{"compound": "double perovskite Ba2MgWO6", "space_group": "Fm-3m", "method": "r2SCAN meta-GGA", "energy above the convex hull [meV/atom]": 0.0, "atomization energy per atom [eV/atom]": 6.09, "calculated density [g/cc]": 7.20, "heat of formation with spin-orbit effects included [eV/atom]": -3.004}